Simulation summary

r2SCAN+rVV10 gives initially bare rutile TiO2(110), after replacing 5.2 O per nm² by S (surface unit cell of 1.15 nm²) (remark: sensitive to the slab's thickness) a Q_Bader (mean, before modification) of surface Ti that ends up bonded to 1 added S of 2.33 e, a ⟨q_Bader⟩ after modification, surface Ti coordinated by 1 added S of 2.23 e, a mean Ti–O back-bond length before modification, for back bonds that stay intact, surface Ti bonded to 1 of the added S of 1.963 Å and a mean d(Ti–O) of intact back bonds, post-modification, surface Ti with 1 added S of 1.927 Å.
rev-vdW-DF2 on r2SCAN+rVV10 geometries gives one HF molecule in amorphous SiO_x (x = 1.5) in a supercell of composition Si₄₄O₆₆ (at one cell's bottleneck, in a ring of 7 Si and 5 O atoms, centred 2.05 Å from the nearest atom of the undisturbed glass, closest contact H to O 1.43 Å) (remark: not checked against measurements; the glass is a bond-switching model) a permeation activation energy EP (maximum along the most favorable pathway through the glass, measured from the free gas) of 0.33 eV and a migration barrier from the lowest-energy site to the highest saddle point on the most favorable path through the glass of 0.77 eV.
r2SCAN ΔSCF on r2SCAN+rVV10 geometries gives an N atom (bonded to 2 H and C, and to Ta of the surface) of intact adsorbed aniline on bare Ta(110) surface (adsorbed at an areal density of 0.81/nm²) (remark: not checked against measurements) a core-level N 1s binding-energy shift (relative to N bonded to 2 H and C in gaseous aniline, after adding the adsorbate-free surface's work function) of 0.41 eV, an initial-state part of the N 1s shift (relative to N bonded to 2 H and C in gaseous aniline, after adding the adsorbate-free surface's work function) of 3.07 eV and a final-state (screening) part of the N 1s shift (relative to N bonded to 2 H and C in gaseous aniline, after adding the adsorbate-free surface's work function) of -2.66 eV.
TASK on r2SCAN geometries predicts that MgZnO₂:Ta (space group Pmc2₁) with Ta substituting 6.25% of Zn, [Ta_Zn] = 1.3×10²¹ cm⁻³ (ordered alloy host, neutral dopants in a periodic supercell, lattice fixed at undoped r2SCAN values, Cs site, without spin-orbit coupling) (remark: not checked against measurements; another form is close in energy, and other methods may prefer it; dopant states pin the Fermi level, so the carrier count is an estimate) has a second Ta d level from the bottom in the conduction band, centroid E − E_VBM of 5.03 eV, an E − EV at the bottom of the second-lowest Ta d conduction-band level of 4.90 eV, a top of the second-lowest Ta d level in the conduction band above the valence band edge of 5.28 eV, an occupation of the second-lowest Ta d level in the conduction band of 0.0 % and a share on Ta of the second-lowest Ta d level in the conduction band of 71 %.